| crystal | symmetry | functional | bulk modulus in the Reuss approximation at 300 K computed with a machine-learned force field [GPa] |
|---|---|---|---|
| Ba₄RbO₄ | #87 | a learned potential, Reuss's bound at 300 K, on a structure that the potential relaxed and DFT didn't | 45.7 |